First-principles data

Calculations on ordered Pt₃Ga₀.₅Al₀.₅ [#123] with revTPSS yield a volume of 14.6 Å³/atom.